First-principles data

Formula	Case	Method	Remark	Result
outward diffusion of H at the stepped Rh(211) surface	the most weakly bound atom of an adsorbed layer of 15.5 H atoms/nm² (11 per cell), with the others left on the surface, from its most stable site up to 2.15 Å deep to that on the surface	rev-vdW-DF2	not checked against measurements	overall energy barrier without zero-point correction 0.14 eV; ZPE(TS) − ZPE(IS) 0.07 eV; preexponential factor A at 300 °C 6.5e+12 s⁻¹
F diffusion into the Si-terminated IrSi(011) surface	axes b < a < c, 1.3 F atoms/nm², from its most stable site up to 2.15 Å deep to that 2.15 to 4.3 Å deep	BEEF-vdW on rescaled rev-vdW-DF2 geometries	not checked against measurements; a host atom moved far off its site; a whole plane shifted sideways, so it may depend on the slab's size	overall energy barrier without zero-point correction 0.96 eV
hydroxylated wurtzite ZnO(10$\bar{1}$0) with 3.0 terminal OH, 3.0 bridging OH and 3.0 H$_{2}$O per nm²	reaction O-H* + SiCl4 → O-SiCl3* + HCl (first ligand exchange), 1.34 nm² cell	HSE06-D3(BJ)//r2SCAN+rVV10	r2SCAN+rVV10 missed its lab check on barriers; a barrierless path may exist; a higher saddle may lie on the way; a lower path may exist; a surface atom is also pulled from its site; the path ends above the lowest product, and the step's own rise may be far lower; the saddle covers only part of the step	effective energy barrier including the desorption step (largest climb from any state to any later state) 1.94 eV
(01$\bar{1}$2) GaF$_{3}$ at the fivefold site	ligand transfer F* + B(CH3)3 → CH3* + BF(CH3)2, which hands CH3 to a top Ga atom (originally bonded to 5 F), 2.01 nm² cell	ωB97M-V//r2SCAN+rVV10	r2SCAN+rVV10 missed its lab check on barriers; a lower path may exist; a more strongly bound state lies off this path	overall activation barrier including product desorption (maximum energy increase from any state to a subsequent one) 1.11 eV
hydroxylated monoclinic HfO2(-111), with 2.3 terminal OH and 2.3 bridging OH per nm²	reaction O-H* + NbCl5 → O-NbCl4* + HCl (first ligand exchange), 1.31 nm² cell	r2SCAN+rVV10	this method missed its lab check on barriers; a surface atom is also pulled from its site; other bonds change too; the path ends above the lowest product, and the step's own rise may be far lower; the saddle covers only part of the step	overall E$_{a}$ (max. rise from any state to a later state, incl. desorption) 1.41 eV
α-quartz SiO$_{2}$(0001) (bare, siloxane-bridged surface, no silanols)	etch step (*O)2SiF2 + HF(g) + H2O(g) → (*O)SiF3 + *OH + H2O(g) (HF breaking the Si-O back bond, with H2O as the proton's relay; once the site has reacted with 2 HF), 1.44 nm² cell	rev-vdW-DF2//r2SCAN+rVV10	r2SCAN+rVV10 missed its lab check on barriers; a better way to the gas may need less	overall E$_{a}$ (max. rise from any state to a later one, incl. desorption) 0.59 eV
Si penetration into RuAl(110) (Al/Ru termination)	1.3 Si atoms/nm², from its most stable site on the surface to that 2.15 to 4.3 Å deep	rev-vdW-DF2	not checked against measurements; the saddle leads to a state with a displaced host atom	overall energy barrier without zero-point correction 5.00 eV; ZPE(TS) − ZPE(IS) 0.01 eV; preexponential factor A at 300 °C 2.3e+12 s⁻¹
H-covered 4H-SiC(000-1) with bilayer steps	reaction H(g) + H* → H2(g) (abstraction by a radical) at a surface Si atom at a step's edge, 2.62 nm² cell	ωB97M-V//r2SCAN+rVV10	r2SCAN+rVV10 missed its lab check on barriers; no saddle was found	effective energy barrier including the desorption step (largest climb from any state to any later state) 0.07 eV